Computed values

rev-vdW-DF2//r²SCAN+rVV10 gives the etch step (*O)2SnF2 + H2O(g) → (*O)SnF2(OH) + *OH (H2O breaking the Sn-O back bond; once the site has reacted with 1 HF; Sn in place of the reacting Si atom; the site also has a dative bond to *OH) on α-cristobalite SiO2(101) surface with 4.9 single silanols/nm² (1.63 nm² cell) (remark: r2SCAN+rVV10 missed its lab check on barriers; the saddle covers only part of the step) an activation energy from the adsorbed state of 1.47 eV, a transition state energy ETS referenced to the free reactants of 0.49 eV and a reverse barrier of 0.75 eV.

detailed balance with unit sticking on optB88-vdW//rev-vdW-DF2 predicts that MoCl4 adsorbed on Si-terminated Mo5Si3(110) (remark: the same calculation in rev-vdW-DF2 missed its lab check on binding energies; a bond is so stretched that an adsorbate may be little more than its pieces; some starts fell apart, so it may be short-lived) has a common logarithm of the desorption rate coefficient k_des in s⁻¹ at 200 °C of -17.5, a common logarithm of the desorption rate coefficient k_des in s⁻¹ at 300 °C of -11.2 and a common logarithm of the desorption rate coefficient k_des in s⁻¹ at 400 °C of -6.8.

DFT-PBEsol gives Y-doped wurtzite GaN with Y on 8.33% of cation sites ((0001) film at 0% biaxial strain, one quasi-random Ga44Y4N48 cell, single domain) (remark: not checked against measurements) a C11 of 305 GPa, a C12 of 129 GPa, a C13 of 104 GPa, a C33 of 313 GPa and a C44 of 81 GPa.

HSE06 + transition-state theory with a kT/h prefactor gives a regular Si-Si bond site in the near-interface region of SiO2 on (001)-oriented Si0.5Ge0.5 pseudomorphically strained to Si (1.6 Å into the Si0.5Ge0.5 from interface 1, total charge 0, reaction: Si-Si + HF → Si-F + H-Si) (remark: one path at one site in one model; the products have a lower arrangement; not checked against measurements) a log10 of the ZPE-corrected reverse rate constant in s⁻¹ at 125 °C of -7.6 and a log10 of the ZPE-corrected reverse rate constant in s⁻¹ at 400 °C of 1.0.

r²SCAN+rVV10//rev-vdW-DF2 gives the reaction Me-amd* → CH3CNCH3* + CH3N* on Ni/Si-terminated NiSi(111) (Me-amd: N,N'-dimethylacetamidinate) (remark: not checked against measurements) a ΔEr (each adsorbed species calculated separately) of -0.49 eV.

ωB97M-V//r²SCAN+rVV10 gives the reaction O-Hf(NEtMe)3* → O-Hf(NEtMe)(NMeCHMe)* + HNEtMe (hydrogen transfer between ligands; following O-H* + Hf(NEtMe)4 → O-Hf(NEtMe)3* + HNEtMe; the grafted Hf is bonded to two O of the surface) on hydroxylated HfO2 (monoclinic) (-111), 2.3 terminal + 2.3 bridging OH/nm^2 (1.31 nm² cell) (remark: not checked against measurements) an overall reaction energy, products separated of 2.42 eV, a best-site reaction energy, products separated of 2.29 eV, an E_rxn, adsorbed final state, no desorption of 1.13 eV and a desorption energy of the gaseous product of 1.29 eV.

PBEsol on r²SCAN geometries gives an extra Zr atom in amorphous W2N (relaxed from the largest voids, mean over sites) (remark: not checked against measurements; a learned potential made the glass) a dissolution energy relative to bulk Zr of -1.70 eV.

r²SCAN+rVV10 gives tetragonal Hf0.5Zr0.5O2:Si (P42/nmc, Si at 6.25% of cations) (clamped to the polar phase's (111) plane at -1% biaxial strain, in its own lowest orientation, one quasi-random Hf15Zr15Si2O64 cell) (remark: this method missed its lab check; the tetragonal cell is distorted, and is tetragonal only on average) an average low-frequency dielectric constant at constant strain of 41.4, a clamped static out-of-plane κ for a fourfold axis about 55° to the film normal of 48.9, a lowest principal low-frequency permittivity at constant strain, electronic plus ionic of 20.3, an intermediate principal static dielectric constant (strain-clamped) of 35.2 and a highest principal static relative permittivity at constant strain of 68.7.